formula, symmetry, system, functional, total magnetic moment per atom [μB/atom]
CoFe5, P-3m1, "(11-20) slab, t_film = 5.9 Å", DFT (r2SCAN), 2.63
CaCuP2, -, "(100) film, about 10 Å thick (on the ordered crystal's own axes), with Y for the outermost Ca", hybrid DFT (HSE06), 0.01
Ni4Mn4Pd4CoFe3, P2/m, -, hybrid DFT (HSE06), 1.92
double perovskite NiMnIn2O6, -, "(010) slab, t_film = 8.0 Å", HSEsol, 0.50